First-principles data

crystal; symmetry; method; remark; energy of mixing from FrMnBr3 and CsMnBr3 in the P63/mmc structure [meV/atom]
FrCsMn2Br6; P-6m2; DFT-HSE06; "not the ground state; doubtful: it includes the strain energy of another functional's geometry"; 0.898